CdZn4Te5 (No. 156); r2SCAN+rVV10 and r2SCAN; strongest infrared line: 175 cm-1; strongest infrared line's intensity: 589 km/mol; total infrared intensity: 1288 km/mol; highest polar longitudinal frequency: 205 cm-1; vs observed: Cd0.2Zn0.8Te (alloy, F-43m): zone-centre LO phonon 201 cm⁻¹ (single crystal, 293 K, main mode of mixed crystal, IR reflectivity)
NaBiO2 (No. 15); r²SCAN; strongest infrared line: 242 cm-1; strongest infrared line's intensity: 962 km/mol; total infrared intensity: 2796 km/mol; highest polar longitudinal frequency: 589 cm-1
CsCrP2S7 (C2); r2SCAN and HSE06; strongest infrared line: 590 cm-1; strongest infrared line's intensity: 844 km/mol; total infrared intensity: 3827 km/mol; highest polar longitudinal frequency: 622 cm-1
Al2TiBr8 (No. 15); r2SCAN+U+rVV10 and HSE06; strongest infrared line: 381 cm-1; strongest infrared line's intensity: 527 km/mol; total infrared intensity: 1724 km/mol; highest polar longitudinal frequency: 459 cm-1
Ba2La4CuPtO10 (No. 65); r2SCAN and HSE06; strongest infrared line: 569 cm-1; strongest infrared line's intensity: 1796 km/mol; total infrared intensity: 14856 km/mol; highest polar longitudinal frequency: 683 cm-1
MgTiNi2Sb2 (No. 122); r²SCAN; strongest infrared line: 252 cm-1; strongest infrared line's intensity: 637 km/mol; total infrared intensity: 1978 km/mol; highest polar longitudinal frequency: 288 cm-1
Ag3Mn(PO4)2 (No. 2); r2SCAN+U and HSE06; strongest infrared line: 1076 cm-1; strongest infrared line's intensity: 2959 km/mol; total infrared intensity: 10614 km/mol; highest polar longitudinal frequency: 1184 cm-1
LaNiO2(O2) (P-1); r2SCAN+U and HSE06; strongest infrared line: 603 cm-1; strongest infrared line's intensity: 1336 km/mol; total infrared intensity: 3432 km/mol; highest polar longitudinal frequency: 737 cm-1